Simulation summary

SiO2(101) (α-cristobalite, 4.9 single silanols/nm²), band of the Mo-C stretch of CH3 bonded to Mo (one mode per cell) at the reacting site after the step O-MoCl4* + AlMe3 → O-MoMeCl3* + AlMe2Cl (earlier: MoCl5 binds at O-H and loses Cl as HCl), lateral cell size 1.6 nm² | PBEsol (remark: such values missed their lab check in r2SCAN+rVV10; the product may have lower forms) | harmonic wavenumber: 505 cm-1